## monoclinic HgTeO4 [C2/c, #15], temperature: 300
DFT (r2SCAN) results
lattice thermal conductivity in its best direction at 300 K by the Boltzmann equation in r2SCAN: 14.23 W/(m K)
mean lattice thermal conductivity with one isotope of each element at 300 K by the Boltzmann equation in r2SCAN: 6.32 W/(m K)
share of the heat-carrying phonons' scattering that is by four-phonon collisions at 300 K by the Boltzmann equation in r2SCAN: 12.3 %
free path beyond which half of the heat is carried at 300 K by the Boltzmann equation in r2SCAN: 23.2 nm
lattice thermal conductivity along a at 300 K by the Boltzmann equation in r2SCAN: 11.28 W/(m K)
lattice thermal conductivity along b at 300 K by the Boltzmann equation in r2SCAN: 1.08 W/(m K)

## baddeleyite-type hafnium oxide
DFT (r2SCAN) results
lattice thermal conductivity in its best direction at 300 K by the Boltzmann equation in r2SCAN: 13.86 W/(m K)

## monoclinic CaSiO3 (calcium metasilicate) [C2/c, #15]
DFT (r2SCAN) results
lattice thermal conductivity in its best direction at 300 K by the Boltzmann equation in r2SCAN: 5.67 W/(m K)

## tetragonal GaMg2CuS4 [I-42m, #121]
DFT (r2SCAN) results
lattice thermal conductivity in its best direction at 300 K by the Boltzmann equation in r2SCAN: 6.85 W/(m K)
rise in the lattice thermal conductivity in r2SCAN at 300 K with one isotope of each element: 1.09 %

## calcium ferrite-type magnesium aluminate [Pnma, #62]
DFT (r2SCAN) results
lattice thermal conductivity in its best direction at 300 K by the Boltzmann equation in r2SCAN: 16.35 W/(m K)
rise in the lattice thermal conductivity in r2SCAN at 300 K with one isotope of each element: 0.92 %

## chalcopyrite zinc tin phosphide
r²SCAN+rVV10 results
lattice thermal conductivity in its best direction at 300 K by the Boltzmann equation in r2SCAN: 41.15 W/(m K)

## orthorhombic InMgLiO3 [Imm2, #44]
DFT (r2SCAN) results
lattice thermal conductivity in its best direction at 300 K by the Boltzmann equation in r2SCAN: 9.32 W/(m K)
rise in the lattice thermal conductivity in r2SCAN at 300 K with one isotope of each element: 0.31 %

## tetragonal GaMg2AgTe4 [I-42m, #121]
DFT (r2SCAN) results
lattice thermal conductivity in its best direction at 300 K by the Boltzmann equation in r2SCAN: 2.72 W/(m K)